DFT results

crystal; system; method; theoretical minimum direct band gap [eV]
WMo3SSe7; two-dimensional crystal; GFN1-xTB (tight binding); 1.476